Computed values

compound  symmetry  functional  net magnetic moment μ [Bohr magnetons per atom]
CaLaTiMoO6  P21  r²SCAN+U  0.0